r2SCAN+rVV10 gives the reaction Ru(EtCp)2 → C14H17Ru* + H* (by C-H scission; Ru(EtCp)2 = bis(ethylcyclopentadienyl)ruthenium) at a full inhibitor layer of acetone (bound by acetone → C3H5O* + ½ H2; 4.4 per nm²), less one molecule per cell, on pristine Ru(0001) (slab cell with a surface area of 1.57 nm²) (remark: an unconfirmed saddle; the inhibitors move aside, over an unknown barrier) a Bader net atomic charge of the reacting Ru at the saddle point of 0.10 e, a Bader net atomic charge of the reacting C at the saddle point of -0.26 e and a Bader net atomic charge of the reacting H at the saddle point of -0.01 e. r2SCAN+rVV10 predicts that the reaction AlMe3 → C3H8Al* + H* (by C-H scission; AlMe3 = trimethylaluminium) on disordered RuO₂ adlayer on Ru(0001) with surface OH coverage of 3.8 per nm² (model of native RuOx on Ru) (slab cell with a surface area of 1.57 nm²) (remark: a structure isn't fully relaxed; one patch of a glass that a learned potential made; other bonds change too; the reference surface relaxed to a lower form) has a Bader net atomic charge of the reacting Ru at the saddle point of 1.18 e, a Bader net atomic charge of the reacting O at the saddle point of -1.04 e, a Bader net atomic charge of the reacting C at the saddle point of -0.82 e and a Bader net atomic charge of the reacting H at the saddle point of 0.55 e. r2SCAN+rVV10 predicts that the reaction RuO4 → RuO3* + O* at a full inhibitor layer of isopropanol (bound by iPrOH → C3H7O* + ½ H2; 3.4 per nm²), less one molecule per cell, on pristine Cu(111) (slab cell with a surface area of 1.48 nm²) has a Bader net atomic charge of the reacting Ru at the saddle point of 1.50 e and a Bader net atomic charge of the reacting O at the saddle point of -1.03 e.